Simulation summary

HSE06 run on Sc2WO6 (space group P321) finished: computed minimum direct band gap = 4.67 eV